Within PBEsol ΔSCF on r2SCAN+rVV10 geometries, a surface Al atom (bonded to 8 Al, and to N of the adsorbate; level with the adsorbate-free surface's top heavy atom; one of 2 alike) beside the adsorbed product of the step N2H4 → NHNH2* + H* (N2H4 dissociates at a bond to H) on bare Al(111) slab (surface concentration Γ = 0.91 nm⁻²) (remark: its lab check passed, but had no case like this; the product may have lower forms) is found to have an Al 2p3/2 core-level binding energy relative to EF (calibrated against one experimental peak) of 73.02 eV and a ΔEB(Al 2p3/2) relative to the substrate line of 0.37 eV. Within r2SCAN ΔSCF on r2SCAN+rVV10 geometries, a surface Al atom (bonded to 3 N, and to O of the adsorbate; level with the adsorbate-free surface's top heavy atom; one of 2 alike) beside reacted hexafluoroacetylacetone (enol) (split into C5H2F5O2 (on Al and N) and F (on Al)) on pristine AlN (10-10) facet (surface concentration Γ = 1.08 nm⁻²) (remark: its lab check passed, but had no case like this; its calibration, in a metal, may not carry over; other products may be lower) is found to have an Al 2p3/2 binding energy (referenced to the vacuum level of the adsorbate-free surface, calibrated to one measured line) of 78.69 eV. A surface Al atom (bonded to 5 O, and to S of the adsorbate; 1.5 Å below the adsorbate-free surface's top heavy atom) beside reacted EtSH (split into C2H5S (on Al) and H (on O)) on hydroxyl-covered α-Al2O3(1-102) bearing 4.1 bridging and 4.1 terminal OH per nm² (surface concentration Γ = 0.82 nm⁻²) was studied in HSE06 ΔSCF on r2SCAN+rVV10 geometries (remark: its lab check passed, but had no case like this; its calibration, in a metal, may not carry over; other products may be lower), where its Al 2p3/2 binding energy (referenced to the vacuum level of the adsorbate-free surface, calibrated to one measured line) equals 78.92 eV.